| formula | system | functional | remark | result |
|---|---|---|---|---|
| B adatom on Co(0001) | - | rev-vdW-DF2 | - | sum of net atomic Bader charges over the adsorbate -0.08 e; work function change upon adsorption at one adsorbate per 0.85 nm² 0.07 eV; highest-frequency harmonic mode of the adsorbate 563 cm⁻¹ |
| atomic H adsorbed on bare rutile GeO2(110) | coverage 0.93 per nm² | r2SCAN+rVV10 | a self-trapped state could be lower; the gap nearly closes, so it's sensitive to the cell and method | adsorbate charge state from Bader charge analysis (net charge, electron gain negative) 0.62 e; adsorbate-induced shift of the vacuum level -0.97 eV; absolute Hirshfeld spin moment of the adsorbate 0.00 μ_B |
| PF on the Al/Ir-terminated (110) surface of IrAl | - | rev-vdW-DF2 | an adsorbate has partly split | sum of net atomic Bader charges over the adsorbate -0.57 e; work function change upon adsorption at one adsorbate per 1.02 nm² 0.17 eV; highest-frequency harmonic mode of the adsorbate 445 cm⁻¹ |
| Al(CH3CH(CH2)CH3)3 adsorbed on Al-terminated θ-CuAl2(001) precovered with 21.9 Cu per nm² | 1.83 nm² cell | rev-vdW-DF2 | the layer has a lower arrangement that the search missed; the layer is metastable | sum of net atomic Bader charges over the adsorbate 0.16 e; adsorption-induced work function shift Δφ -0.46 eV; highest-frequency harmonic mode of the adsorbate 3004 cm⁻¹ |
| InMe3 adsorbed on a free monolayer of WS2 | molecularly adsorbed at 0.72 per nm² | r2SCAN+rVV10 | - | adsorbate charge state from Bader charge analysis (net charge, electron gain negative) -0.02 e; adsorbate-induced shift of the vacuum level 0.14 eV |
| N₂O adsorbed on 4H-SiC(0001) with monolayer H termination of the top Si atoms | molecularly adsorbed at 1.02 per nm² | r2SCAN+rVV10 | at best metastable, as a reacted form is lower in r2SCAN+rVV10 | adsorbate charge state from Bader charge analysis (net charge, electron gain negative) -0.02 e; adsorbate-induced shift of the vacuum level -0.01 eV |
| Si₂H₆/CoSi₂(111) (Si termination, CH₂CHCH₂ precoverage 6.3 nm⁻²) | periodic surface cell of 1.12 square nanometres | rev-vdW-DF2 | the surface itself rearranges; the search may have missed a lower arrangement of the layer | sum of net atomic Bader charges over the adsorbate 0.01 e; adsorption-induced work function shift Δφ 0.03 eV; highest-frequency harmonic mode of the adsorbate 2192 cm⁻¹ |
| POCl₃ adsorbed on hydroxylated α-cristobalite SiO₂(101) with 4.9 single Si–OH groups per nm² | molecularly adsorbed at 0.61 per nm² | r2SCAN+rVV10 | - | adsorbate charge state from Bader charge analysis (net charge, electron gain negative) 0.03 e; adsorbate-induced shift of the vacuum level -0.55 eV |
| OH on clean Rh(111) | molecularly adsorbed at 1.01 per nm² | r2SCAN+rVV10 | - | adsorbate charge state from Bader charge analysis (net charge, electron gain negative) -0.50 e; ΔWF on adsorption -0.45 eV; absolute Hirshfeld spin moment of the adsorbate 0.00 μ_B |
| Hf(OMe)4 adsorbed on bare Cu(111) | molecularly adsorbed at 1.14 per nm² | r2SCAN+rVV10 | - | adsorbate charge state from Bader charge analysis (net charge, electron gain negative) -0.07 e; ΔWF on adsorption -0.74 eV |
| hexafluorobutadiene adsorbed on fluorinated monoclinic HfO2(-111), with 18.3 F per nm² | molecularly adsorbed at 0.76 per nm² | r2SCAN+rVV10 | the surface is metastable, as it has a lower form | adsorbate charge state from Bader charge analysis (net charge, electron gain negative) 0.02 e; adsorbate-induced shift of the vacuum level -0.33 eV |
| Ru(cyclo[C(CH(CH3)2)CHCHC(CH2)CHCH])(tmm) adsorbed on Ru(0001) | tmm: trimethylenemethane | rev-vdW-DF2 | - | sum of net atomic Bader charges over the adsorbate -1.01 e; work function change upon adsorption at one adsorbate per 1.59 nm² -1.34 eV; highest-frequency harmonic mode of the adsorbate 3033 cm⁻¹ |
| incoming Br atom adsorbed on Mo(110) with 8.0 N per nm² already on the surface | periodic surface cell of 1.12 square nanometres | rev-vdW-DF2 | - | sum of net atomic Bader charges over the adsorbate -0.38 e; adsorption-induced work function shift Δφ -0.05 eV; highest-frequency harmonic mode of the adsorbate 164 cm⁻¹ |
| CHCHCC(C)O adsorbed on the Ir(211) surface | - | rev-vdW-DF2 | - | sum of net atomic Bader charges over the adsorbate -0.82 e; work function change upon adsorption at one adsorbate per 1.09 nm² 0.10 eV; highest-frequency harmonic mode of the adsorbate 3026 cm⁻¹ |
| H₂S on mono-Cl-terminated Si(100)-(2×1), both dimer atoms carrying one Cl each | molecularly adsorbed at 0.85 per nm² | r2SCAN+rVV10 | - | adsorbate charge state from Bader charge analysis (net charge, electron gain negative) 0.01 e; adsorbate-induced shift of the vacuum level 0.16 eV |
| GaMe3 adsorbed on AlN(0001), with NH2 on three in four of the top Al atoms and NH3 on the rest | molecularly adsorbed at 1.00 per nm² | r2SCAN+rVV10 | the slab has an unscreened polarization field | adsorbate charge state from Bader charge analysis (net charge, electron gain negative) -0.10 e; adsorbate-induced shift of the vacuum level 0.85 eV |
| AlMe2Cl adsorbed on TiN(111), with a full layer of NH in the places of the next N | molecularly adsorbed at 1.08 per nm² | r2SCAN+rVV10 | an idealized termination; a bond of the surface opens | adsorbate charge state from Bader charge analysis (net charge, electron gain negative) 0.03 e; ΔWF on adsorption 1.94 eV |
| tricarbonyl(2,3-dimethylbutadiene)ruthenium adsorbed on Si0.5Ge0.5(100)-(2×1), with one H on each dimer atom | molecularly adsorbed at 0.82 per nm² | r2SCAN+rVV10 | one random arrangement of the alloy | adsorbate charge state from Bader charge analysis (net charge, electron gain negative) -0.04 e; adsorbate-induced shift of the vacuum level -0.25 eV |
| H₂ on the Al/Ni-terminated (110) surface of NiAl at an initial Cl coverage of 7.5 atoms nm⁻² | periodic surface cell of 0.94 square nanometres | rev-vdW-DF2 | - | sum of net atomic Bader charges over the adsorbate -0.05 e; adsorption-induced work function shift Δφ -0.10 eV; highest-frequency harmonic mode of the adsorbate 2603 cm⁻¹ |
| SiH₃SiHSiH₃ adsorbed on δ-Ni₂Si(100) (b < a < c setting) with Ni termination | - | rev-vdW-DF2 | a bond is so stretched that an adsorbate may be little more than its pieces; some starts fell apart, so it may be short-lived | sum of net atomic Bader charges over the adsorbate 0.39 e; work function change upon adsorption at one adsorbate per 1.05 nm² -0.08 eV; highest-frequency harmonic mode of the adsorbate 2132 cm⁻¹ |
| CH₃C adsorbed on Si-terminated t-WSi₂(112) | - | rev-vdW-DF2 | - | sum of net atomic Bader charges over the adsorbate -1.61 e; work function change upon adsorption at one adsorbate per 1.24 nm² -0.20 eV; highest-frequency harmonic mode of the adsorbate 2975 cm⁻¹ |
| BN adsorbed on the Si-terminated TaSi₂(101̄2) surface | - | rev-vdW-DF2 | - | sum of net atomic Bader charges over the adsorbate -1.85 e; work function change upon adsorption at one adsorbate per 1.53 nm² -0.08 eV; highest-frequency harmonic mode of the adsorbate 1120 cm⁻¹ |
| Sc(CH3C(O)CHC(CH2)O)(acac)2 adsorbed on Sc/Si-terminated ScSi(010) (axes c < a < b) | acac: acetylacetonate | rev-vdW-DF2 | the program warned about an electronic state | sum of net atomic Bader charges over the adsorbate -2.32 e; work function change upon adsorption at one adsorbate per 1.6 nm² 0.17 eV; highest-frequency harmonic mode of the adsorbate 3094 cm⁻¹ |
| Ni(CH2CHCH2)Cp adsorbed on Ni/Si-terminated NiSi(111) precovered with 13.0 Si per nm² | periodic surface cell of 1.16 square nanometres | rev-vdW-DF2 | - | sum of net atomic Bader charges over the adsorbate -1.10 e; adsorption-induced work function shift Δφ -0.34 eV; highest-frequency harmonic mode of the adsorbate 3113 cm⁻¹ |
| CF₂ on clean Ti(0001) | molecularly adsorbed at 0.84 per nm² | r2SCAN+rVV10 | the slab's magnetism is unchecked; the slab's magnetism is probably much exaggerated; at best metastable, as a reacted form is lower in r2SCAN+rVV10; some Bader basins are ill defined | adsorbate charge state from Bader charge analysis (net charge, electron gain negative) -1.29 e |
| SiHCl2 adsorbed on Si/Ti-terminated C54-TiSi2(131) (axes a < b < c) | - | rev-vdW-DF2 | some starts fell apart, so it may be short-lived | sum of net atomic Bader charges over the adsorbate -0.77 e; work function change upon adsorption at one adsorbate per 1.11 nm² 0.28 eV; highest-frequency harmonic mode of the adsorbate 2085 cm⁻¹ |
| adsorbed Al(CH₃CH(CH₂)CH₃)3F on the Al-terminated (110) surface of γ-TiAl | - | rev-vdW-DF2 | - | sum of net atomic Bader charges over the adsorbate -1.05 e; work function change upon adsorption at one adsorbate per 1.83 nm² 0.22 eV; highest-frequency harmonic mode of the adsorbate 3001 cm⁻¹ |
| CHC adsorbed on the W(110) surface | - | rev-vdW-DF2 | - | sum of net atomic Bader charges over the adsorbate -1.44 e; work function change upon adsorption at one adsorbate per 1.14 nm² -0.12 eV; highest-frequency harmonic mode of the adsorbate 2948 cm⁻¹ |
| CCCC adsorbed on Al-terminated Al3Ti(110) | - | rev-vdW-DF2 | - | sum of net atomic Bader charges over the adsorbate -4.61 e; work function change upon adsorption at one adsorbate per 1.4 nm² 0.01 eV; highest-frequency harmonic mode of the adsorbate 1201 cm⁻¹ |
| trisilylamine adsorbed on hydroxylated α-Al2O3(0001), with 15.3 bridging OH per nm² | molecularly adsorbed at 0.73 per nm² | r2SCAN+rVV10 | - | adsorbate charge state from Bader charge analysis (net charge, electron gain negative) 0.03 e; adsorbate-induced shift of the vacuum level 0.09 eV |
| cyclo[CH₂CHCHCHCHCH] on Ru/Si-terminated CsCl-type RuSi(110) | - | rev-vdW-DF2 | - | sum of net atomic Bader charges over the adsorbate -0.71 e; work function change upon adsorption at one adsorbate per 0.97 nm² -0.90 eV; highest-frequency harmonic mode of the adsorbate 3076 cm⁻¹ |
| Hf(HCl)NCl2 adsorbed on Hf/N-terminated HfN(100) | - | rev-vdW-DF2 | - | sum of net atomic Bader charges over the adsorbate -0.96 e; work function change upon adsorption at one adsorbate per 1.03 nm² 0.46 eV; highest-frequency harmonic mode of the adsorbate 2082 cm⁻¹ |